Calculated properties

Compound	Space group	Functional	Incompressibility [GPa]
GeSi12C	R3m	MACE-MPA-0 (machine-learned potential)	88
orthorhombic InPbI3	No. 63	GGA-PBEsol	21
rhombohedral Al3ScO6	No. 148	r2SCAN meta-GGA	219
Li2CdSTe	P3m1	PET-OMat-S (machine-learned potential)	30